| Formula | Symmetry | Functional | Result |
|---|---|---|---|
| rhombohedral BiTl2CsBr6 | R3, rhombohedral | r2SCAN+rVV10 shifted to the HSE06 gap | RI at 589 nm (polarization ⊥ c) 2.11; index of refraction along c at a wavelength of 589 nm 2.09 |
| AcCoIrO6 | P312 | r2SCAN+U shifted to the HSE06 gap | RI at 589 nm (polarization ⊥ c) 3.25; index of refraction along c at a wavelength of 589 nm 3.62 |
| triclinic C8H7N5O2 | P-1, triclinic | r2SCAN+rVV10 shifted to the HSE06 gap | principal refractive index at 589 nm (26° from a) 1.50; n(589 nm) at 32° from the b axis 1.97; n(589 nm) at 35° from c 2.26 |
| LaBi3Mn8O20 | Pm | r2SCAN+U shifted to the HSE06 gap | principal refractive index at 589 nm (3° from a) 2.51; refractive index at 589 nm for light polarized nearly perpendicular to the ab plane 2.66; RI at 589 nm (along b) 2.69 |
| triclinic AlAgBr3Cl | P1, triclinic | r2SCAN+rVV10 shifted to the HSE06 gap | n(589 nm) at 40° from c 1.81; n(589 nm) at 24° from the b axis 1.83; principal refractive index at 589 nm (34° from a) 1.85 |
| rhombohedral Pu3SrCs2O12 | R-3m, rhombohedral | r2SCAN shifted to the HSE06 gap | RI at 589 nm (polarization ⊥ c) 2.31; index of refraction along c at a wavelength of 589 nm 2.09 |
| monoclinic Ac2TbRb3Se6 | C2/m, monoclinic | r2SCAN+rVV10 shifted to the HSE06 gap | refractive index at 589 nm normal to the ab plane 2.22; RI at 589 nm (along b) 2.35; index of refraction for a-polarized light (589 nm) 2.35 |
| rhombohedral VGa3O7 | R3m, rhombohedral | r2SCAN shifted to the HSE06 gap | RI at 589 nm (polarization ⊥ c) 2.01; index of refraction along c at a wavelength of 589 nm 1.94 |